Simulation summary

Q: What does r2SCAN+rVV10 give for a surface Ge atom (bonded to 2 Si and Ge, and to Zr of the adsorbate; 0.2 Å below the adsorbate-free surface's top heavy atom; one of 2 alike) beside intact adsorbed ZrCl4 on Si0.5Ge0.5(100)-p(2×2) (clean, asymmetric-dimer model) (coverage 0.82 per nm²) (remark: one random arrangement of the alloy)?
A: The minimum Ge–Si bond length is 2.45 Å, the largest bonded Ge–Si distance is 2.47 Å, the Ge-Ge bond distance is 2.50 Å and the distance from surface Ge to the bonded Zr atom of the adsorbate is 2.97 Å.

Q: What does RPBE//rev-vdW-DF2 give for Mo((CH3)3CN)2(N(CH3)2)2 adsorbed on Mo(110) precovered with 9.1 CO per nm² (1.75 nm² cell) (remark: the same calculation in rev-vdW-DF2 missed its lab check on clean surfaces; it binds differently on the clean surface)?
A: The adsorption energy relative to that on the clean surface (positive = destabilized) is 2.37 eV.

Q: What does rev-vdW-DF2 give for an ordered monolayer of the alcohol C18H38O (R-OH → RO* + H*, R = octadecyl, H* on a surface anion) on unfunctionalized AlN(10-10) (2.59 molecules per nm², 2 per cell) (remark: this kind of calculation missed its lab check; such changes were mostly too negative)?
A: The vacuum level shift ΔE_vac on coating, excluding band bending is -0.25 eV.

Q: What does r2SCAN+rVV10//rev-vdW-DF2 give for the reaction CHC(CF3)(O)O* → CF3C(O)O* + CH* on Ir(100) (remark: not checked against measurements)?
A: The reaction energy E_rxn, non-interacting separate adsorbates is -1.23 eV.

Q: What does r²SCAN give for a Ga atom (bonded to 4 O; to 5 O without the defect; 2.89 Å from the defect) at interstitial H (charge -1; as a hydroxyl; nearest metals In at 2.8 Å, In at 2.9 Å, Ga at 2.9 Å, In at 3.0 Å and In at 3.1 Å) in amorphous oxide of In and Ga in the atomic ratio 2:1 (remark: not checked against measurements; a learned potential made the glass; metals trap two of the electrons, and in HSE06 such forms are almost never as stable as charge +1; includes a lasting rearrangement of the glass; without the cell's charged background, about 0.2 eV higher per unit of positive charge; with the core hole its sign may differ)?
A: The initial-state Ga 1s binding energy relative to the average for gallium in the defect-free film is 0.22 eV and the Ga 1s binding energy shift without final-state effects, relative to the same atom in the absence of the defect is -0.30 eV.

Task: estimate the r²SCAN result for the (P_Ge–N_O) defect complex in α-quartz GeO2 (charge 0, atom: P with 1 N at 1.54 Å and 3 O at 1.58 to 1.59 Å, part of the defect).
Answer: P Bader charge q (ground state) 3.70 e

Task: estimate the HSE06 ΔSCF on r2SCAN+rVV10 geometries result for a C atom (in C7H9MgO3; bonded to H and 2 C; C-C 1.37 to 1.44 Å) of the adsorbed product of the step O-Mg(EtCp)* + O3 → O-Mg(EtCpO3)* (earlier: Mg(EtCp)2 binds at O-H and loses EtCp as EtCpH) on α-cristobalite SiO2(101) with 4.9 single silanols per nm² (coverage 0.61 per nm²) (remark: not checked against measurements; the product may have lower forms).
Answer: core-level C 1s binding-energy shift (relative to C bonded to H, 2 C and Mg in gaseous Mg(EtCp)2, C-C 1.42 Å, C-Mg 2.32 Å) 0.51 eV

Q: What does r2SCAN on r2SCAN+rVV10 geometries give for a C atom (bonded to 2 H, C and Ru, and to Ru of the surface) of intact adsorbed (2,4-dimethylpentadienyl)(ethylcyclopentadienyl)ruthenium on clean (110)-oriented RuAl surface (coverage 1.00 per nm²) (remark: partly dissociated, with a bond stretched by over 18%)?
A: The ground-state QTAIM charge of C is -0.32 e, the final-state Bader charge of C, including the core-hole charge is -1.16 e and the increase in the adsorbate's Bader electron population with the core hole (an overestimate of the charge transfer) is 0.85.

Q: What does r2SCAN+rVV10 on rescaled r2SCAN geometries give for chlorine trapped by the niobium vacancy in N1 Nb1 in P-6m2 (Cl next to 6 N and 8 Nb) (remark: not checked against measurements; the small cell strains the interstitial, raising its energy)?
A: The interstitial Cl–vacancy binding energy without zero-point correction (positive = attractive) is 5.09 eV and the vacancy trap binding energy for the chlorine interstitial (attraction positive, r2SCAN ZPVE included) is 5.12 eV.

Task: estimate the r2SCAN+rVV10 result for a single F adatom on bare wurtzite ZnO(10-10) (remark: may depend on the cell and k-mesh).
Answer: minimum adatom–Zn distance at the TS of the lowest-barrier hop 1.80 Å, height above the topmost atom of the clean surface at the saddle point of the lowest-barrier hop 1.58 Å, net Bader charge at the saddle point of the lowest-energy hopping path -0.75 e and adatom local spin magnetic moment, magnitude, by Hirshfeld analysis at the saddle of the minimum-barrier hop 0.02 Bohr magnetons

Q: What does PBEsol on HSE06 geometries give for the point defect Pd_Zr in baddeleyite (ZrO2) (charge +2, spin 1, about C1 symmetry, nucleus: O with 1 Pd at 2.10 Å and 3 Zr at 2.20 to 2.53 Å, 3.13 Å from the atom with the most spin) (remark: a lower, rearranged state exists)?
A: The isotropic hyperfine parameter a for ¹⁷O is -3.98 MHz, the A_dip(¹⁷O) (A∥ = A_iso + 2A_dip) is -5.11 MHz, the quadrupolar coupling constant χ of oxygen-17 is -5.13 MHz and the Voronoi spin population of the atom is 0.069 electrons.

Task: estimate the r2SCAN ΔSCF result for a random atom in a-InGaZnO4 (cooling rate 3 K/ps) (defect-free) (remark: not checked against measurements; a learned potential made the glass).
Answer: average O 1s binding energy shift of the 5 O atoms coordinated by 2 In, 1 Ga and 1 Zn, with respect to the O average in the defect-free film -0.12 eV, chemical shift of the O 1s binding energy with respect to its average in the defect-free film, averaged over the 3 O atoms bound to 2 In and 2 Zn -0.41 eV and chemical shift of the O 1s binding energy with respect to its average in the defect-free film, averaged over the 3 O atoms bound to 3 In and 1 Zn -0.20 eV

Task: estimate the PBEsol ΔSCF on r2SCAN+rVV10 geometries result for a W atom (bonded to O and 4 Cl, and to 2 Rh of the surface) of intact adsorbed WOCl4 on adsorbate-free Rh (111) facet (coverage 1.01 per nm²) (remark: its lab check passed, but had no case like this; partly dissociated, with a bond stretched by over 18%; its calibration, in a metal, may not carry over; at best metastable, as a reacted form is lower; less sure for a transition metal in a compound).
Answer: W 4f7/2 core-level binding energy (CLBE, Fermi-level reference, aligned to one measured peak) 32.90 eV

Task: estimate the HSE06 result for the (Cu_i–Mg_Al) defect complex in alpha-Al2O3 in R-3c (in its lowest form at each charge) (remark: not checked against measurements).
Answer: ΔEf (q = 0) at a hydrostatic volume change ΔV/V0 = -1.5% 330 meV, ΔEf (q = 0) at a hydrostatic volume change ΔV/V0 = +1.5% -321 meV, strain-induced shift in formation energy under -2% in-plane biaxial strain on (001), charge state q = 0 469 meV, strain-induced shift in formation energy under +2% in-plane biaxial strain on (001), charge state q = 0 -442 meV, strain-induced shift in formation energy for the lowest-energy defect orientation, uniaxial stress along [100], -1% strain, q = 0 81 meV and strain-induced shift in formation energy for the lowest-energy defect orientation, uniaxial stress along [100], +1% strain, q = 0 -79 meV

Q: What does HSE06 (partly with r2SCAN force constants) + T-matrix and Boltzmann transport give for the point defect Re_Mg in Mg1 O1 (charge +2, 3 unpaired electrons, no free-carrier scattering, 1e20 defects/cm³) (remark: the same calculation in r2SCAN missed its lab check on dopants that give free carriers; leaves out scattering by the defect's spin or reorientation)?
A: The ⟨τph-def⁻¹⟩ at 2 THz (mass difference only) is 10 ns⁻¹, the ⟨τph-def⁻¹⟩ at 3 THz (mass difference only) is 430 ns⁻¹, the ⟨τph-def⁻¹⟩ at 4 THz (mass difference only) is 200 ns⁻¹, the ⟨τph-def⁻¹⟩ at 6 THz (mass difference only) is 47 ns⁻¹, the ⟨τph-def⁻¹⟩ at 8 THz (mass difference only) is 27 ns⁻¹ and the ⟨τph-def⁻¹⟩ at 12 THz (mass difference only) is 22 ns⁻¹.

Q: What does r²SCAN give for Si-site Fe at the Si core of the 90° Lomer dislocation in C1 Si1 in F-43m (Burgers vector 1/2⟨110⟩, line along ⟨110⟩, glide plane (001), core structure: 5/7 ring, one defect per 12.3 Å of line) (remark: this method missed its lab check in Si; the crystal between the cell's cores is strongly sheared)?
A: The segregation energy to the dislocation for charge state -1, sign chosen so that positive means attraction is 1.01 eV, the segregation energy to the dislocation for charge state +1, sign chosen so that positive means attraction is 0.84 eV and the segregation energy to the dislocation for charge state 0, sign chosen so that positive means attraction is 1.09 eV.

Task: estimate the rev-vdW-DF2 on r2SCAN+rVV10 geometries result for the reaction La-O + H2O → La-OH + H-O of one molecule with one La-O bond in a-La2Hf2O7 (at one 2.5 Å bond picked for a low product, with the attacked La bonded to 7 O, and the leaving O to 2 Hf and 1 La at angles of 105° and 108° to the bond) (remark: barely checked against measurements; a learned potential made the glass; other bonds change too; probably about 0.2 eV too low, to judge by coupled cluster on molecules; the search is unsure in glasses with a metal; next to no barrier is left with zero-point energy; the attacked bond doesn't fully break).
Answer: reaction barrier measured from the molecule's most stable state beside the bond 0.11 eV

Task: estimate the LAK on r2SCAN geometries result for an O atom (bonded to 2 In and 2 Zn; 2.66 Å from the defect) at interstitial H (charge -1; as a hydroxyl; nearest metals Zn at 2.2 Å, Zn at 2.5 Å, Zn at 2.6 Å, In at 2.8 Å and In at 2.9 Å) in amorphous oxide of In and Zn in the atomic ratio 1:2 (remark: such values missed their lab check; a learned potential made the glass; it may ionize in a larger cell; metals trap two of the electrons, and in HSE06 such forms are almost never as stable as charge +1; the sign means little, as η is near 1).
Answer: C_Q (e²qQ/h) of ¹⁷O -2.58 MHz

Task: estimate the r²SCAN result for an O vacancy with added 2 H near the interface of amorphous HfO2 on amorphous SiO2 (5.5 Å into the amorphous HfO2 from interface 1) (remark: one site in one model; a metastable level in HSE06; the passivant doesn't stay bonded at the defect; the same calculation in HSE06 missed its lab check).
Answer: Et − Ev (+4/+3), a-HfO2 3.20 eV and Et − Ev (+3/+2), a-HfO2 1.07 eV

Task: estimate the HSE06 ΔSCF on r2SCAN+rVV10 geometries result for a C atom (in C3H9Si; bonded to 3 H and Si; one of 3 alike) of reacted SiMe3(OMe) (split into C3H9Si (on O) and CH3O (on Hf)) on hydroxyl-covered monoclinic HfO2(-111) with OH densities of 2.3 nm⁻² (terminal) and 2.3 nm⁻² (bridging) (coverage 0.76 per nm²) (remark: not checked against measurements; other products may be lower).
Answer: C 1s CLS relative to the C bound to 3 H and Si in gas-phase SiMe3(OMe) -0.49 eV

Q: What does HSE06 give for an O vacancy with added S near the interface of amorphous Al2O3 on amorphous InGa3Zn2O8 (0.7 Å into the amorphous Al2O3 from interface 1) (remark: one site in one model; the passivant doesn't stay bonded at the defect; its depth differs with its charge; this method missed its lab check)?
A: The isotropic 33S hyperfine parameter at the most spin-polarized atom in charge state +5 is 26.0 MHz.

Task: estimate the ωB97M-V with measured sublimation enthalpies and rev-vdW-DF2's formation energy of the solid result for the reaction TiF4(g) + 3/2 Si2H6(g) → TiSi2(s) + SiF4(g) + 9/2 H2(g) (remark: this method missed its lab check).
Answer: enthalpy of reaction at 298 K -2.79 eV

Q: What does r2SCAN ΔSCF on r2SCAN+rVV10 geometries give for a Zn atom (in C2H5Zn; bonded to C, and to 2 S of the surface) of the adsorbed product of the step S-H* + ZnEt2 → S-ZnEt* + C2H6 on Ge(100)(2×1) with 0.5 ML SH and 0.5 ML H paired on each dimer, with SH confined to one side of the row (coverage 0.78 per nm²) (remark: its lab check passed, but had no case like this; its calibration, in a metal, may not carry over; the product may have lower forms)?
A: The BE(Zn 2p3/2) relative to E_vac of the surface prior to adsorption (single-line experimental calibration) is 1026.92 eV.

Q: What does r²SCAN give for N substituting for O near the a-HfO2/a-In3GaZn2O8 interface (0.5 Å into the amorphous HfO2 from interface 1, at a site bonded to 2 Hf + 1 In + 1 Zn) (remark: one site in one model; a metastable level in HSE06; not converged with the cell's size; the same calculation in HSE06 missed its lab check)?
A: The Et − Ev (+2/-1), a-In3GaZn2O8 is 0.43 eV.